Calculated properties

Zr₂AuB₂ (zirconium gold boride) (Cmmm, No. 65), (110) surface, 9.1 Å film
functional: r2SCAN meta-GGA
work function: 3.31 eV

HfZr₅In₆ intermetallic (Immm, No. 71), (001) surface, 13.2 Å film
functional: DFT (PBEsol)
work function: 3.95 eV

Bi₃S₃Se (P2₁/m, No. 11), (010) surface, 9.6 Å film
functional: rev-vdW-DF2
work function: 4.26 eV

TaCo (Cmcm), (110) surface, 8.5 Å film
functional: r2SCAN meta-GGA
work function: 4.16 eV

Ti₂NbMo₃ intermetallic (Amm2, No. 38), (010) surface, 8.7 Å film
functional: r2SCAN meta-GGA
work function: 4.37 eV

Pd5S2 (C2/c), (001) surface, 13.4 Å film
functional: r2SCAN meta-GGA
work function: 5.06 eV

HfPtNiZn intermetallic (I4̄m2, No. 119), (100) surface, 9.9 Å film
functional: r2SCAN meta-GGA
work function: 4.35 eV

La₂Sb (lanthanum antimonide) (Pnma, No. 62), (001) surface, 10.5 Å film
functional: r2SCAN meta-GGA
work function: 2.66 eV

TaNiSi (Pnma), (100) surface, 12.3 Å film
functional: r2SCAN+SOC
work function: 4.88 eV

Ta₃Mo₅ intermetallic (I4/mmm, No. 139), (100) surface, 4.5 Å film
functional: HSE06 hybrid DFT
work function: 4.57 eV

MgSc₃Au₂ intermetallic (P4/mmm, No. 123), (101) surface, 13.0 Å film
functional: DFT (PBEsol)
work function: 3.76 eV

TaV₃Te₈ (tantalum vanadium telluride) (R3̄m, No. 166), 2D slab, 2 layers
functional: r2SCAN+D3(BJ)
work function: 4.95 eV

TiNiCu2 (P4/nmm), (101) surface, 8.8 Å film
functional: DFT-LDA
work function: 4.85 eV

Mg₂Sc₆O (magnesium scandium oxide) (Fm3̄m, No. 225), (111) surface, 5.2 Å film
functional: r2SCAN meta-GGA
work function: 3.94 eV

ScAgGa intermetallic (P6̄2m, No. 189), (101̄0) surface, 6.4 Å film
functional: r2SCAN meta-GGA
work function: 3.93 eV

Sc4CS3 (I4/mmm), (100) surface, 7.6 Å film
functional: r2SCAN+D3(BJ)
work function: 2.81 eV